First-principles data

| Formula | System | Theory | Mixing energy relative to isostructural Bi2Te2Se and Sb2Te2Se sheets [meV atom⁻¹] |
|---|---|---|---|
| BiSb3Te4Se2 | sheet | PBE | 5.104 |